Computed values

Q: What does DFT (PBEsol) give for Ni9Sn2Sb [P4/mmm]?
A: The electronic DOS in a window of about ±0.4 eV centered on the Fermi energy is 0.606 states/eV per atom.

Q: What does DFT (PBEsol) give for the (001) surface of TaPd2 [I4/mmm] (4.2 Å film)?
A: The work function φ is 5.14 eV.

Task: estimate the DFT (PBEsol) result for the (110) surface of Ti3Co2Cu [P4/mmm] (8.3 Å film).
Answer: γ_surf 1.94 J/m²

Task: estimate the r²SCAN+D3(BJ) result for a neutral Sr vacancy in SrPd2InSi [P4/nmm] (30-atom simulation cell).
Answer: electronic DOS in a window of about ±0.4 eV centered on the Fermi energy 0.483 states/eV per atom

Q: What does MS0 give for a Co2Cu5(100) slab [Immm] (6.1 Å thin film) (remark: doubtful: it includes the strain energy of another functional's geometry)?
A: The γ_surf is 1.86 J/m².

Task: estimate the r²SCAN+D3(BJ)-ATM result for a neutral Se vacancy (site 4 of 4) in ordered Hf0.8Zr0.2S1.2Se0.8 [P3m1] (45-atom supercell, elemental reference states).
Answer: E_f 3.94 eV

Task: estimate the r2SCAN meta-GGA result for a HfVO4(010) slab [P2/c] (15.3 Å thin film).
Answer: magnetization M 0.17 μB/atom

Task: estimate the r2SCAN meta-GGA result for PbAtI [Cm] (remark: doubtful: it includes the strain energy of another functional's geometry).
Answer: E_mix (ref. PbAt2 and PbI2, both P63mc) 0.198 meV/atom